With r2SCAN+rVV10, we obtain for C₁₂H₁₄CdN₄O₇S [No. 9] an n-type DOS effective mass of 10 m₀, a conduction band effective density of states N_c at 300 K of 7.9e+20 per cm³, a gap to the next-higher conduction band of 0.00 eV, an effective mass (holes) of 9.3 m₀, a density-of-states mass m_d* for holes of 8.0 m₀ and a N_v at 300 K of 5.7e+20 per cm³.

Calculations on BiRuO₄ [No. 15] with r2SCAN meta-GGA yield a largest spin magnetic moment in an atom-centered sphere of 1.35 Bohr magnetons, an avg. spin splitting (VBM − 1 eV to VBM) of 0.104 eV, a splitting between spin-up and spin-down bands averaged over the bottom 1 eV of empty states of 0.094 eV and an energy change from the most favourable altermagnetic order to the most favourable competing order of 21 meV per magnetic atom.